[sX-LDA] tetragonal ordered BeSe₀.₄Te₀.₆ [#119], under 3 GPa pressure: calculated smallest direct gap = 2.167 eV
[PBE0] wurtzite GaN [P63mc]: calculated smallest direct gap = 3.924 eV; vs experiment: band gap = 3.45 eV (wurtzite, 298 K)